First-principles data

According to DFT (r2SCAN), Ag2GeHgS2Te2 in Fmm2, No. 42 has a formation energy from the elements of -0.19 eV atom⁻¹. According to DFT (r2SCAN), O2SSc2 in P-3m1, No. 164 has a length of lattice vector a of 3.541 Å, a unit-cell parameter c of 6.268 Å, a ρ_calc of 3.757 g cm⁻³ and a mean distance to the closest neighbouring atom of 2.233 Å. At the DFT (r2SCAN) level, CoFe3Sn8 in P422, No. 89 (remark: not the ground state) shows a ρ_calc of 8.457 g cm⁻³, a mean distance to the closest neighbouring atom of 2.752 Å, a length of lattice vector a of 6.586 Å, a unit-cell parameter c of 5.324 Å, an average distance from Fe to its 10 nearest neighbors of 2.779 Å and an average distance from Co to its 10 nearest neighbors of 2.770 Å. According to HSE12s, InPtRhSc in I-4m2, No. 119 has a calculated band gap Eg of 0.00 eV. According to SCAN+rVV10, AsGa3InN3 in P3m1, No. 156 (remark: doubtful: the cell isn't fully relaxed) has a formation energy from the elements of -0.20 eV atom⁻¹. At the optB86b-vdW level, S7SeSn2Ta2 in P3m1, No. 156 (remark: doubtful: it includes the strain energy of another functional's geometry) shows a formation energy from the elements of -0.78 eV atom⁻¹. Measurements on CaF2 (Fm-3m) find a band gap of 12.0 eV (fluorite). According to WC+SOC, CaF2 in Fm-3m has a calculated band gap Eg of 7.26 eV. At the hybrid DFT (HSE06) level, Cd2CuGaSe4 in I-42m, No. 121 shows a calculated lowest direct bandgap of 1.325 eV.